Simulation summary

According to r2SCAN+rVV10, averaged at 300 K, Mn₂Ga₂S₅ [P-3m1] has a ⟨m_h*⟩ of 1.03 m0.
According to r2SCAN, averaged at 300 K, MgTiN₂ [Pmmn] has a ⟨m_h*⟩ of 0.35 m0.